First-principles data

At the PET-OMat-S (machine-learned potential) level, tetragonal Al$_2$GaP$_2$Sb [No. 119] ((001)-plane biaxial strain: +2%) shows a volume of 24.2 Å³/atom.
At the r²SCAN level, orthorhombic zirconium titanium nitride (ZrTi$_3$N$_2$) [No. 74] shows a density of states within about 0.4 eV of the Fermi level of 0.486 states/eV per atom.
At the r²SCAN level, orthorhombic magnesium zinc selenide (Mg$_3$ZnSe$_4$) [No. 38] shows a volume of 26.5 Å³/atom.
According to GGA-PBEsol, LiZnPO4 [I-4] has a lowest optical phonon at the zone centre (negative if imaginary) of 166.2 cm⁻¹.
At the HSE12 level, LaInSe2 [P21/m] shows a theoretical smallest direct gap of 2.015 eV.
At the HSE06 level, trigonal magnesium oxide (MgO) [No. 156] (+3.6% shear, axes [1$\bar{1}$00] and [11$\bar{2}$0]) shows a theoretical smallest direct gap of 5.215 eV. When unstrained MgO (rock-salt, Fm-3m) is measured, the band gap is 7.8 eV (approximate).
At the GGA-PBEsol level, rhombohedral rubidium cerium sulfide (RbCeS$_2$) [No. 166] (remark: without LO-TO splitting) shows a top optical phonon of 243 cm-1.
According to SCAN+rVV10, LaCu2P2 [P-3m1] has a theoretical band gap of 0.00 eV.
According to HSE06, cubic magnesium hafnium oxide (MgHf$_3$O$_4$) [No. 221] (in the MgHf$_3$N$_4$ lattice) has a theoretical band gap of 0.00 eV.
According to GGA-PBEsol, cubic intermetallic NaIr$_2$ [No. 227] (remark: without LO-TO splitting) has a top optical phonon of 257 cm-1.
According to r²SCAN, monoclinic Ga$_2$InBAsP$_3$ [No. 8] has a mean distance from As to its nearest neighbour of 2.071 Å and a mean distance from P to its nearest neighbour of 2.187 Å.
At the GGA-PBEsol level, monoclinic In$_3$Sc$_6$P$_2$N [No. 12] shows a volume of 19.7 Å³/atom.
At the GGA-PBEsol level, HfRu2Si2 [I4/mmm] shows a volume of 15.2 Å³/atom.
According to r2SCAN+rVV10, LaNi2Ag3 [P6/mmm] has an energy of formation of -0.06 eV/atom.
According to GGA-PBEsol, HfCuSn [P-6m2] has a volume of 18.0 Å³/atom.
At the HSE06 level, tetragonal potassium sodium vanadium oxide (KNa$_2$VO$_4$) [No. 121] shows a mean electron mass of 1.92 m_e.